Simulation summary

Task: estimate the r²SCAN result for interstitial Ir in amorphous Hf2Si2O5N2 (0 charge state, average over supercells) (remark: a learned potential made the glass).
Answer: atoms-in-molecules charge of Ir at the migration TS -0.03 e, total spin moment at the transition state (TS) of the hop 1 μ_B, nearest-neighbour distance of Ir at the migration saddle point 2.05 Å and strain energy of the glass at the transition state of migration 3.08 eV

Task: estimate the r²SCAN result for Ir replacing Hf (Ir_Hf) in HfC (Fm-3m).
Answer: QTAIM atomic charge q(Ir) 0.45 e, atomic magnetic moment of iridium 0 μ_B, defect relaxation volume -5.0 Å3 and nearest Ir–C separation 2.31 Å

Q: What does r²SCAN give for Ir interstitial migration in NbN (P-6m2)?
A: The QTAIM (Bader) net atomic charge of Ir at the saddle point is -0.67 e, the m_Ir at the TS is 0 μ_B, the relaxation volume at the saddle point is 25.6 Å3, the minimum Ir-N distance at the transition state is 1.98 Å and the minimum Ir-Nb distance at the transition state is 2.24 Å.

Q: What does r²SCAN give for interstitial Ir in amorphous Zr2Al2O7 (+1 charge state, average over supercells) (remark: a learned potential made the glass)?
A: The Bader charge of Ir in the initial state of the migration is 0.48 e, the total spin magnetic moment at the initial NEB endpoint is 0.0 μ_B, the distance from Ir to its nearest atom at the start of migration is 2.04 Å and the strain energy of the amorphous host at the initial state of the hop is 2.37 eV.

Q: What does r²SCAN give for an extra Ir atom in organosilicate glass (SiCOH) with one methyl group to three Si (charge +2, mean over cells' lowest sites) (remark: the glass is a bond-switching model)?
A: The electrons lost by Ir according to Bader charge analysis is 0.90 e and the total spin moment of the cell is 1 μ_B.

Q: What does r²SCAN give for Ir on N's site in TiAlN2 (I41/amd) (an ordered alloy)?
A: The QTAIM atomic charge q(Ir) is -1.92 e, the atomic magnetic moment of iridium is 0 μ_B, the defect relaxation volume is 18.8 Å3, the nearest Ir–Al separation is 2.20 Å, the nearest Ir–Ti separation is 2.26 Å and the nearest Ir–N separation is 2.40 Å.

Task: estimate the r²SCAN result for Ir migration by the vacancy mechanism in TaSi2 (P6222) (on Si's site, paired with a vacancy of Si).
Answer: net atomic charge of Ir from Bader analysis, lowest-energy state -1.30 e, magnetic moment of Ir in the lowest-energy state 0 μ_B, ΔV_rel (ground state) 0.3 Å3, closest Ir-Si contact in the lowest-energy structure 2.50 Å and closest Ir-Ta contact in the lowest-energy structure 2.59 Å

Task: estimate the r2SCAN on r2SCAN+rVV10 geometries result for a surface Ir atom (bonded to 9 Ir, and to C of the adsorbate; 1.2 Å below the adsorbate-free surface's top heavy atom) beside intact adsorbed HCHO on Ir(111) surface with a 1/4 ML (2×2) oxygen overlayer in fcc hollow sites (at a coverage of 0.98/nm²) (remark: at best metastable, as a reacted form is lower).
Answer: ground-state QTAIM charge of Ir 0.04 e and net Bader charge of the core-ionized iridium atom, core-hole charge included -0.13 e